Calculations on CsGaTe$_2$ [C2/c] with r2SCAN+rVV10 yield a calculated dE_g/d ln V of 1.53 eV, a band gap pressure coefficient of -120.1 meV per GPa and a calculated direct-gap volume deformation potential a$_V$ of 1.10 eV.

With r2SCAN+rVV10, we obtain for Cs$_3$Te$_4$V [Pnma] a calculated dE_g/d ln V of 0.06 eV, a band gap pressure coefficient of -4.2 meV per GPa and a calculated direct-gap volume deformation potential a$_V$ of 0.06 eV.

With r2SCAN+rVV10, we obtain for BeGeN$_2$ [P$\bar{4}$m2] a calculated dE_g/d ln V of -0.05 eV, a band gap pressure coefficient of 0.3 meV per GPa and a calculated direct-gap volume deformation potential a$_V$ of -0.05 eV.